DFT-HSE06 predicts that CsHo3Te5 (Pnma) (remark: 4f levels left out) has a theoretical least direct gap of 1.36 eV, a theoretical band gap with spin-orbit coupling of 1.10 eV and a theoretical least direct gap with spin-orbit coupling of 1.10 eV. r2SCAN+U predicts that TlMg4Mn6O15 (R32) has an effective density of valence states at 300 K of 9.7e+19 per cm³, a distance to the next valence band of its spin of 0.03 eV and a distance to the valence top of the other spin of 1.41 eV. r2SCAN shifted to the HSE06 gap + SOC predicts that Ag2TeBr6 (R-3) has a refractive index at 589 nm (across c) of 2.77 and a refractive index at 589 nm (along c) of 2.65. DFT-r2SCAN gives Ni3PtGa2 (Cmmm) a reflectance (450 nm) of 48 %, a reflectance (550 nm) of 59 %, a reflectance (633 nm) of 62 % and a reflectance (650 nm) of 62 %. r2SCAN+U gives CoPtSbO6 (P4_2nm) an electron density of states mass of 17 m_e, an effective density of conduction states at 300 K of 1.8e+21 per cm³, a distance to the next conduction band of its spin of 0.00 eV, a hole mass of 4.6 m_e, a hole density of states mass of 6.5 m_e and an effective density of valence states at 300 K of 4.2e+20 per cm³. DFT-r2SCAN gives ordered Hf0.5Ti0.5Cu2Al (P4/mmm) a field gradient Vzz (Hf) of -3.13 ×10²¹ V/m², a field gradient's asymmetry (Hf) of 0.00, a quadrupole coupling size (Hf) of 255 MHz, a highest NQR line (Hf) of 54.7 MHz, a field gradient Vzz (Ti) of 0.69 ×10²¹ V/m² and a field gradient's asymmetry (Ti) of 0.00. DFT-r2SCAN gives Fe2Co13 (P-1) a shear modulus of 80.8 GPa, a Young's modulus of 214 GPa, a Poisson ratio of 0.33, a density of 8.87 g/cm³, a hydrostatic bulk modulus of 205 GPa and a universal anisotropy index of 2.8. DFT-HSE06 gives TmAl3C3 (P6_3/mmc) (remark: 4f levels left out) a theoretical least direct gap of 1.93 eV. DFT-r2SCAN predicts that Zr2RuAg (P4/mmm) has a mean Bader charge (Zr) of 1.43 e, a mean Bader charge (Ru) of -1.71 e and a mean Bader charge (Ag) of -1.14 e. r2SCAN+rVV10 gives C11H12N4O8Zn2 (P-1) a nearest neighbours (O–H) of 0.98 Å, a nearest neighbours (C–H) of 1.08 Å, a nearest neighbours (C–O) of 1.22 Å, a nearest neighbours (C–N) of 1.32 Å, a nearest neighbours (C–C) of 1.33 Å and a nearest neighbours (Zn–O) of 1.94 Å. r2SCAN shifted to the HSE06 gap predicts that Ba(AsF6)(BF4) (Pnma) has a refractive index at 589 nm (along a) of 1.38, a refractive index at 589 nm (along b) of 1.38 and a refractive index at 589 nm (along c) of 1.39. r2SCAN+rVV10 gives Rb2(OH)Br (P2_1/m) a field gradient Vzz (O) of 14.4 ×10²¹ V/m², a field gradient's asymmetry (O) of 0.06, a quadrupole coupling size (O) of 8.89 MHz, a highest NQR line (O) of 2.67 MHz, a field gradient Vzz (H) of 4.58 ×10²¹ V/m² and a field gradient's asymmetry (H) of 0.00.